Computed values

When the reaction Zr(NMe2)4 → Zr(NMe2)3* + NMe2* (dissociative adsorption) on bare (-111) surface of monoclinic HfO$_2$ (cell cross-section 1.31 nm² parallel to the surface) is calculated with r2SCAN+rVV10 (remark: other bonds change too), the Zr-O internuclear distance across the new bond in the optimized product structure is 2.17 angstrom and the N-Hf internuclear distance across the new bond in the optimized product structure is 2.16 angstrom.